DFT results

1. short-circuited Mo(110)/Hf0.5Zr0.5O2(001)/Mo(110) capacitor with a polar Pca2_1 film, 8-cation-plane ordered-alloy film, bcc Mo electrodes strained to the film's in-plane lattice, abrupt monodomain model, P referenced to cubic fluorite, top electrode's interfacial plane replaced by Nb: PBEsol on r2SCAN+rVV10 geometries (remark: not checked against measurements) change in mean electron barrier of both interfaces on polarization reversal (Pup − P_down) 0.04 eV, ΔE (Pup state minus P_down state) 0.35 J/m2